Computed values

At the DFT-r2SCAN level, Mn_Rh at the Σ3 (112)[1-10] STGB in CsCl-type RhAl (most stable solute configuration, Γ = 1/0.87 atoms/nm²) shows a shortest Mn-Rh distance from the solute of 2.58 angstrom, a shortest Mn-Al distance from the solute of 2.62 angstrom, a Bader charge on the Mn solute atom of 0.22 e, a magnetic moment of the Mn solute (Hirshfeld) of 3.67 Bohr magnetons and a volume of the Voronoi polyhedron around the Mn solute of 14.3 Å³.